Compound; Symmetry; Case; Functional; Remark; Result
ZB gallium arsenide; -; As–S defect pair (As_Ga–S_As), charge +1, atom: S with 3 Ga at 2.35 to 2.36 Å, part of the defect; r²SCAN ΔSCF; "such values missed their lab check, which had only other elements; one k-point can split like atoms by about 0.3 eV"; "S 2p core-level binding energy shift relative to substitutional S on the As site in charge state +1 -0.86 eV; initial-state S 2p binding-energy shift with respect to the S_As defect with charge +1 -0.98 eV; final-state component of the S 2p CLS (vs. S_As with q = +1) 0.12 eV"
zinc-blende InP; F-43m; N on P's site next to S on P's site, charge +1, atom: S with 4 In at 2.64 to 2.70 Å, part of the defect; HSE06 ΔSCF on r²SCAN geometries; "such values missed their lab check, which had only other elements; one k-point can split like atoms by about 0.3 eV"; S 2p core-level binding energy shift relative to substitutional S on the P site in charge state +1 -0.07 eV
monoclinic HfO2; P21/c; Ba on Hf's site next to S on O's site, charge +2, on the O site with 3 Hf at 2.04 to 2.14 Å, atom: S with 2 O at 1.65 to 1.66 Å, 4 Hf at 2.47 to 3.31 Å and 1 Ba at 3.14 Å, part of the defect; HSE06 ΔSCF on r²SCAN geometries; such values missed their lab check, which had only other elements; S 2p core-level binding energy shift relative to substitutional S on the O site in charge state 0 5.17 eV
2H-tungsten disulfide; -; Cl–Ta defect pair (Cl_S–Ta_W), 2H polytype, at the measured lattice, charge 0, atom: S with 2 W at 2.41 Å and 1 Ta at 2.43 Å, 2.4 Å from the defect; r²SCAN ΔSCF; such values missed their lab check, which had only other elements; "change in sulfur 2p binding energy from its perfect-crystal value -0.25 eV; initial-state S 2p binding-energy shift with respect to the pristine crystal -0.29 eV; screening contribution to the S 2p binding-energy shift with respect to the pristine crystal 0.04 eV"